vdW-DF-C09 gives an ultrathin sheet of F6 In1 Sc1 Sn1 [P3] (2-layer-thick film) (remark: doubtful) an electron affinity (EA) of 5.52 eV.

rVV10 predicts that an ultrathin sheet of Re1 S5 Se1 Ta2 [Cm] (1L) has an energy of cleavage of 0.47 J/m2.

rev-vdW-DF2 predicts that S1 Se1 Sn1 [Pmc2<sub>1</sub>] has a ΔE<sub>f</sub> of -0.42 eV/atom.

HSE gives Ca2 Pb1 S6 Sr1 Zn2 [Amm2] a median ħω of optical transitions of 6.435 eV.

r²SCAN predicts that the Re<sub>Mo</sub> defect in Cr4 Mo1 Nb1 [F-43m] (site fraction 1/4) has an energy of substitution of -0.21 eV.

HSE predicts that the neutral F<sub>i</sub> defect in Ca1 Cr2 O8 Sr1 [I-4m2] (36-atom host supercell) has a maximum displacement of a host atom from its unrelaxed position of 0.780 angstrom.

r2SCAN+D3(BJ) predicts that Ag1 Cu2 Y5 [I4/mcm] has a DOS within ~0.4 eV of E<sub>F</sub> of 1.088 states/eV per atom.

r2SCAN+SOC predicts that the Cu<sub>Zr</sub> defect in AlB2-type zirconium diboride (Cu doping level: 12.5%) has a DOS within ~0.4 eV of E<sub>F</sub> of 0.158 states/eV per atom.

GGA-PBEsol gives RuBC [Amm2] a bulk modulus K of 310 GPa.

r2SCAN+D3(BJ) gives the (010) face of Cu2 Ge1 S2 Se1 [Imm2] (film thickness 22.4 Å) an electron affinity (EA) of 4.63 eV.

vdW-DF-C09 gives the (11-20) face of Ca1 Cu1 Pd1 Zn1 [R3m] (film thickness 4.3 Å) (remark: doubtful: it includes the strain energy of another functional's geometry) a surface energy σ of 1.40 J/m2.

GGA-PBEsol gives Mg1 Sc3 Zn1 [Cmcm] a ΔE<sub>f</sub> of -0.12 eV/atom.

HSE12 gives Mg3 Rh4 Ti1 [P4/mmm] a DOS within ~0.4 eV of E<sub>F</sub> of 0.291 states/eV per atom.

PET-OMat-S (machine-learned potential) gives C4 Hf5 N1 [I4/m] an atomic volume of 12.4 A^3/atom.

SevenNet-0 (machine-learned potential) predicts that the (001) face of Au5 Cu6 Mn1 [Immm] (film thickness 17.8 Å) has a surface energy σ of 0.91 J/m2.

r2SCAN+SOC predicts that Ag1 Au2 Rh1 Sc4 [R-3m] (remark: doubtful: it includes the strain energy of another functional's geometry) has a ΔE<sub>f</sub> of -0.79 eV/atom.

r²SCAN gives Ir substituting for Rh in MgZnRhO4 [Imma] (1 in 4) a DOS within ~0.4 eV of E<sub>F</sub> of 0.336 states/eV per atom, a spin polarization near the Fermi level of -62.16 %, a net spin magnetisation per cell of 3.995 Bohr magnetons and a maximum atom-resolved spin moment of 0.840 Bohr magnetons.

r²SCAN predicts that the neutral Au<sub>i</sub> defect in Au2 Pt1 [I4/mmm] (Pt-rich case, periodic cell with 27 atoms) (remark: doubtful) has a ΔE<sub>f</sub> of 5.83 eV.

HSE predicts that the (110) face of Ba<sub>2</sub>V<sub>2</sub>O<sub>7</sub> (barium pyrovanadate) [C2/m] (film thickness 12.3 Å) has an ionization potential (IP) of 6.65 eV.

LDA predicts that the Sb<sub>S</sub> defect (site 1 of 2) in Pb4 S2 Se1 Te1 [Pm] (site fraction 1/8) has a calculated largest energy gap near the Fermi level of 0.234 eV and a calculated HOMO-LUMO gap of 0.000 eV.

SevenNet-l3i5+D3(BJ) (machine-learned potential) predicts that Bi1 Ca2 O6 Sc1 [P2<sub>1</sub>/c] has a modulus of rigidity (Hill average) of 70.55 GPa, a Young's modulus (Voigt–Reuss–Hill average) of 181.0 GPa, a polycrystalline Poisson's ratio ν (Hill average) of 0.282, a longitudinal sound velocity v<sub>l</sub> (polycrystalline) of 6.509 km/s, a shear sound speed (polycrystalline) of 3.584 km/s and a Debye characteristic temperature from elastic data of 505.7 K.

HISS predicts that Hf8C5N3 [R-3m] has a DOS within ~0.4 eV of E<sub>F</sub> of 0.156 states/eV per atom.

GGA-PBEsol predicts that the (110) face of Mg5 Pt1 Rh4 [P4/mmm] (film thickness 4.4 Å) has a surface energy σ of 1.57 J/m2.

AM05 gives the Pt<sub>Ni</sub> defect in Ni1 P1 Ti1 [Pnma] (site fraction 1/8) a DOS within ~0.4 eV of E<sub>F</sub> of 0.668 states/eV per atom.